Simulation summary

We ran CCSD(T)//ωB97X-D3(BJ) on electron-attachment-induced fragmentation of gaseous Ir(NH2) into NH2⁻ and a neutral iridium atom (remark: not checked against measurements) and found that its thermochemical onset at 0 K is 2.38 eV.